Q: What does r2SCAN give for Rb$_{3}$CuPd$_{2}$F$_{9}$ (C2/m)?
A: The minimum copper–fluorine bond distance d$_{min}$ is 1.93 Å, the minimum palladium–fluorine bond distance d$_{min}$ is 2.12 Å and the minimum rubidium–fluorine bond distance d$_{min}$ is 2.90 Å.

Q: What does r2SCAN give for CaRh2Ga2 (P4/nmm)?
A: The minimum rhodium–gallium bond distance d$_{min}$ is 2.46 Å and the minimum calcium–rhodium bond distance d$_{min}$ is 3.16 Å.